{"compound": "cubic C₃Sr₂", "space_group": "I4̄3d", "method": "GGA-PBEsol", "ρ [g/cm3]": 4.01, "E_hull (compound itself excluded from the hull) [meV atom⁻¹]": 126, "density of states at the Fermi level [per eV per atom]": 0.27}
{"compound": "cubic Cd₃PbRh₄", "space_group": "Im3̄m", "method": "GGA-PBEsol", "ρ [g/cm3]": 12.17, "density of states at the Fermi level [per eV per atom]": 0.43}
{"compound": "tetragonal vanadia (V₂O₅)", "space_group": "P4/nmm", "method": "r2SCAN meta-GGA", "ρ [g/cm3]": 3.37, "E_hull (compound itself excluded from the hull) [meV atom⁻¹]": 32, "cohesive energy (E_coh) [eV per atom]": 5.81, "measured": "V2O5 (Pmmn): density 3.35 g/cm³ (298 K), cohesive energy 5.56 eV per atom"}
{"compound": "monoclinic Ca₇Nb₈O₂₄", "space_group": "Pm", "method": "r2SCAN meta-GGA", "ρ [g/cm3]": 4.83, "cohesive energy (E_coh) [eV per atom]": 6.53, "density of states at the Fermi level [per eV per atom]": 0.291}
{"compound": "monoclinic AlCl₂Se₂Y", "space_group": "P2/c", "method": "r2SCAN meta-GGA", "ρ [g/cm3]": 3.19, "E_hull (compound itself excluded from the hull) [meV atom⁻¹]": 21, "cohesive energy (E_coh) [eV per atom]": 4.43}
{"compound": "Al2CO", "space_group": "I-42d", "method": "r2SCAN meta-GGA", "ρ [g/cm3]": 3.05, "E_hull (compound itself excluded from the hull) [meV atom⁻¹]": 102, "cohesive energy (E_coh) [eV per atom]": 5.82, "measured": "Al2CO (wurtzite, P63mc): density 3.09 g/cm³ (X-ray density)"}
{"compound": "Al2WO6", "space_group": "P-31m", "method": "r2SCAN meta-GGA", "ρ [g/cm3]": 6.62, "E_hull (compound itself excluded from the hull) [meV atom⁻¹]": 35, "cohesive energy (E_coh) [eV per atom]": 6.41}
{"compound": "tetragonal Be₅CoNi₃", "space_group": "I4mm", "method": "r2SCAN meta-GGA", "ρ [g/cm3]": 6.06, "E_hull (compound itself excluded from the hull) [meV atom⁻¹]": 12, "cohesive energy (E_coh) [eV per atom]": 4.57, "density of states at the Fermi level [per eV per atom]": 0.27}
{"compound": "tetragonal HfTeW", "space_group": "P4/nmm", "method": "r²SCAN+rVV10", "ρ [g/cm3]": 12.53, "E_hull (compound itself excluded from the hull) [meV atom⁻¹]": 238, "cohesive energy (E_coh) [eV per atom]": 6.19, "density of states at the Fermi level [per eV per atom]": 0.26}
{"compound": "monoclinic BGa₃N₂", "space_group": "P2₁/c", "method": "HSE06 hybrid DFT", "ρ [g/cm3]": 4.53, "E_hull (compound itself excluded from the hull) [meV atom⁻¹]": 539}
{"compound": "trigonal F₁₂S₂Si", "space_group": "P3̄", "method": "r²SCAN+rVV10", "ρ [g/cm3]": 2.62, "E_hull (compound itself excluded from the hull) [meV atom⁻¹]": 21, "cohesive energy (E_coh) [eV per atom]": 3.77}
{"compound": "hexagonal B₄CrNO₆", "space_group": "P6₃mc", "method": "r²SCAN+U", "ρ [g/cm3]": 3.61, "E_hull (compound itself excluded from the hull) [meV atom⁻¹]": -22}
{"compound": "trigonal Be₂P₂Yb", "space_group": "P3̄m1", "method": "r²SCAN+rVV10", "ρ [g/cm3]": 5.48, "E_hull (compound itself excluded from the hull) [meV atom⁻¹]": -136, "cohesive energy (E_coh) [eV per atom]": 4.33}
{"compound": "orthorhombic N₄W₂Zr", "space_group": "Pbcn", "method": "r2SCAN meta-GGA", "ρ [g/cm3]": 10.75, "E_hull (compound itself excluded from the hull) [meV atom⁻¹]": -167, "cohesive energy (E_coh) [eV per atom]": 6.95}
{"compound": "CuCoTe2", "space_group": "P-3m1", "method": "r2SCAN meta-GGA", "ρ [g/cm3]": 8.10, "cohesive energy (E_coh) [eV per atom]": 3.31, "density of states at the Fermi level [per eV per atom]": 0.357}
{"compound": "hexagonal As₃Cs₅Si", "space_group": "P6̄2m", "method": "r2SCAN meta-GGA", "ρ [g/cm3]": 3.57, "E_hull (compound itself excluded from the hull) [meV atom⁻¹]": 92, "cohesive energy (E_coh) [eV per atom]": 2.35, "density of states at the Fermi level [per eV per atom]": 0.08}
{"compound": "cubic CoErSb", "space_group": "F4̄3m", "method": "GGA-PBEsol", "ρ [g/cm3]": 9.63, "E_hull (compound itself excluded from the hull) [meV atom⁻¹]": 113, "density of states at the Fermi level [per eV per atom]": 1.36}
{"compound": "tetragonal Ru₃SnTa₂TiW₃", "space_group": "P4/nmm", "method": "r2SCAN meta-GGA", "ρ [g/cm3]": 14.50, "E_hull (compound itself excluded from the hull) [meV atom⁻¹]": 4, "cohesive energy (E_coh) [eV per atom]": 7.05, "density of states at the Fermi level [per eV per atom]": 0.35}
{"compound": "rhombohedral MgNiO₆Pt₂", "space_group": "R3", "method": "r²SCAN+U", "ρ [g/cm3]": 8.86, "E_hull (compound itself excluded from the hull) [meV atom⁻¹]": 13}
{"compound": "hexagonal CeS₆Ta₃", "space_group": "P6̄2m", "method": "r2SCAN meta-GGA", "ρ [g/cm3]": 7.01, "cohesive energy (E_coh) [eV per atom]": 6.12}
{"compound": "trigonal BiTe₂", "space_group": "P3̄m1", "method": "rev-vdW-DF2", "ρ [g/cm3]": 7.63, "E_hull (compound itself excluded from the hull) [meV atom⁻¹]": 91, "density of states at the Fermi level [per eV per atom]": 0.72}
{"compound": "Sc2Tc3Al", "space_group": "P63/mmc", "method": "r2SCAN meta-GGA", "ρ [g/cm3]": 6.76, "E_hull (compound itself excluded from the hull) [meV atom⁻¹]": -20, "cohesive energy (E_coh) [eV per atom]": 5.52, "density of states at the Fermi level [per eV per atom]": 0.63}
{"compound": "TiP-type AsHf", "method": "r2SCAN meta-GGA", "ρ [g/cm3]": 10.68, "E_hull (compound itself excluded from the hull) [meV atom⁻¹]": -194, "cohesive energy (E_coh) [eV per atom]": 5.81, "density of states at the Fermi level [per eV per atom]": 0.29}
{"compound": "monoclinic GeSSe", "space_group": "C2", "method": "r2SCAN meta-GGA", "ρ [g/cm3]": 2.67, "E_hull (compound itself excluded from the hull) [meV atom⁻¹]": 20, "measured": "GeSSe (α): density 4 g/cm³"}